Calculated properties

## LaSi₂NbO₈ (I-4m2, No. 119), Ge incorporated on the Si sublattice (site 1 of 2), substituted fraction x = 1/8
HSE06@PBE results
calculated widest DOS gap near the Fermi level EF: 4.304 eV
calculated occupied-unoccupied gap: 4.304 eV